| Compound | Space group | System | Functional | Result |
|---|---|---|---|---|
| TaRu$_{8}$ | I4/mmm, #139 | - | LDA | density of states within about 0.2 eV of the Fermi energy 1.144 states/eV per atom |
| GeBrF$_{3}$ | Cmc2$_{1}$, #36 | 3 GPa | TASK | CBM effective mass 0.77 m0 |
| Cs2InBiI6 | Fm-3m | -3% biaxial strain in the (111) plane | TPSSh | computed VBM–CBM gap 1.07 eV |
| ZrTa$_{4}$Mo | Amm2, #38 | (010)-plane biaxial strain: +3%, cell clamped out of plane | GGA-PBEsol | computed VBM–CBM gap 0.00 eV |
| SnHgSe2 | P4/mmm | - | r²SCAN | density of states within about 0.2 eV of the Fermi energy 0.229 states/eV per atom; mean Fermi velocity ⟨v$_{F}$⟩ 8.596 10⁵ m/s |
| Tl2CrFCl3 | Immm | - | HISS | net magnetic moment μ 0.57 μ_B/atom |
| Ti3Si5C8 | P3m1 | - | rev-vdW-DF2 | net magnetic moment μ 0.03 μ_B/atom |
| FeI$_{3}$ | R-3, #148 | - | rVV10 | largest local magnetic moment (spin contribution) 0.939 Bohr magnetons |